DFT results

| compound | space group | functional | remark | result | experiment |
|---|---|---|---|---|---|
| Ba2Ge3Te | P2_1/m | GGA-PBEsol | - | density 4.76 g/cm³; states at Fermi level 0.22 per eV per atom | - |
| Cd2SeBr2 | P3m1 | HSE06+D3 | - | theoretical band gap 1.43 eV | - |
| In3Sn4P3S4 | P1 | r²SCAN+rVV10 | without LO-TO splitting | highest zone-center phonon frequency 345 cm⁻¹ | - |
| UB2O6 | C2/c | r²SCAN+rVV10 | - | lowest optical vibration 24 cm⁻¹; highest vibration at Γ, with the longitudinal shift 1573 cm⁻¹; total width of the hyperbolic ranges 571 cm⁻¹; lowest polar vibration 137 cm⁻¹ | - |
| NaSbO2 | P2_1 | r²SCAN | - | volume 15.8 Å³ per atom | - |
| PbZrO3 | R3c | r²SCAN | - | electronic permittivity 5.50; lowest optical vibration at Γ 52 cm⁻¹; highest vibration at Γ, with the longitudinal shift 786 cm⁻¹ | PbZrO3 (Pbam): electronic permittivity 4.8 |
| Li2PoO3 | C2/c | r²SCAN | - | volume 11.6 Å³ per atom | - |
| Fr2Ba2AsP | P4mm | r²SCAN+rVV10 | - | formation energy -0.90 eV per atom | - |
| MgCd3O4 | Pmn2_1 | HSE06 | - | theoretical least direct gap 1.94 eV; density 5.87 g/cm³; energy above competing phases 37 meV/atom | - |
| In2ZrCl6 | Fm-3m | the Bethe-Salpeter equation (on r²SCAN's bands) | - | binding energy of the lowest singlet exciton by the Bethe-Salpeter equation 0.649 eV; height of the first bright exciton above the lowest singlet 220 meV; total oscillator strength of the first bright exciton 0.60 per nm³; height of the lowest singlet exciton above the lowest triplet 61.5 meV | - |
| Zn3PI3 | Pm | r²SCAN+rVV10 | - | formation energy -0.54 eV per atom | - |
| LiTi2In3 | P4/mmm | PBEsol with the coupling to phonons | - | Sommerfeld coefficient γ 10.43 mJ/(mol K²) | - |
| Hg3HfSe2F6 | P-3m1 | r²SCAN+D4 | - | volume 20.7 Å³ per atom | - |
| Rb3Nb(O2)4 | I-42m | r²SCAN | - | volume 16.7 Å³ per atom | - |
| TlCuMnS2 | I-4m2 | r²SCAN | - | density-of-states mass of the electrons 0.40 mₑ; electron mass in the lightest direction 0.31 mₑ; electron mass in the heaviest direction 0.82 mₑ; electrons' distance to the next band at their edge 0.26 eV; density-of-states mass of the holes 3.82 mₑ; hole mass in the lightest direction 1.14 mₑ | - |
| Li2PdCd | Fm-3m | r²SCAN, from the optical spectrum | - | plasma energy of the free electrons 7.52 eV | - |